We ran DFT-PBEsol on LaCoSi2 in Cmcm and found that its heat of formation is -0.8 eV/atom.

We ran DFT-PBEsol on TaRh in P4/mmm (constrained to the TaPt lattice) and found that its lowest q = 0 optical phonon frequency ν_opt (minus sign if imaginary) is 122.8 cm^-1.